Calculated properties

Formula	Space group	Case	Theory	Result
ZrHfCS	P63mc, no. 186	-	DFT (r2SCAN)	density of states at the Fermi energy including spin-orbit interaction 0.16 per eV per atom; cohesive energy including spin-orbit coupling 7.06 eV atom⁻¹
GaPtPdNi	F-43m, no. 216	-	DFT (r2SCAN)	absorptive part of the interband relative permittivity at 0.5 eV 88; absorptive part of the interband relative permittivity at 0.75 eV 63; absorptive part of the interband relative permittivity at 1 eV 41; absorptive part of the interband relative permittivity at 1.25 eV 26; absorptive part of the interband relative permittivity at 1.5 eV 19; absorptive part of the interband relative permittivity at 2 eV 12
KYO2	R-3m	-	hybrid DFT (HSE06)	theoretical minimum direct band gap 5.81 eV; theoretical energy gap including spin-orbit interaction 5.60 eV
Mg24Lu5	I-43m, no. 217	-	DFT (r2SCAN)	average atomic basin volume of lutetium from Bader analysis 25.5 Å^3; average atomic basin volume of magnesium from Bader analysis 21.0 Å^3
ZnMgBa2	Fm-3m, no. 225	-	DFT (r2SCAN)	number of electrons in occupied 5p states per Ba atom 6.0; mean energy of the filled barium 5p states measured from the Fermi level -14.19 eV; number of electrons in occupied 3d states per Zn atom 10; mean energy of the filled zinc 3d states measured from the Fermi level -7.10 eV
ZnAuAgZr	F-43m, no. 216	-	DFT (r2SCAN)	reflectivity (450 nm) 38 %; reflectivity (550 nm) 43 %; reflectivity (633 nm) 47 %; reflectivity (650 nm) 50 %
Sr5CaS6	C2/m	-	r2SCAN+rVV10	elastic tensor component C44 45.7 GPa; elastic tensor component C55 45.9 GPa; elastic tensor component C66 37.0 GPa; elastic tensor component C15 -12.4 GPa; elastic tensor component C25 12.2 GPa; elastic tensor component C35 -0.1 GPa
CeSr2Rb3O6	C2/m, no. 12	-	hybrid DFT (HSE06)	theoretical band gap Eg 0.41 eV
CuPO3F·2H2O	P21/c, no. 14	-	r2SCAN+rVV10	elastic tensor component C11 49.3 GPa; elastic tensor component C12 21.2 GPa; elastic tensor component C13 26.7 GPa; elastic tensor component C22 58.7 GPa; elastic tensor component C23 21.1 GPa; elastic tensor component C33 62.3 GPa
AgAsSe2	R-3, no. 148	-	r2SCAN+rVV10	average atomic basin volume of silver from Bader analysis 20.5 Å^3; average atomic basin volume of arsenic from Bader analysis 22.9 Å^3; average atomic basin volume of selenium from Bader analysis 26.1 Å^3
Ga3IrNi2	P4/mmm, no. 123	193Ir Mössbauer spectrum	DFT (r2SCAN)	isomer shift (IS) at the Ir site relative to Ir metal -1.01 mm/s
Ca2Ni4PtGe3	P-4m2	-	DFT (r2SCAN)	heat of formation -0.51 eV atom⁻¹